Computed values

Sr3IrIn3Ge2 (P-62m)
functional: r2SCAN
absorption cross section per unit volume of a small sphere in water from 400 to 700 nm: 16 μm²/μm³
absorption cross section per unit volume of a small sphere in water from 700 to 1350 nm: 4.7 μm²/μm³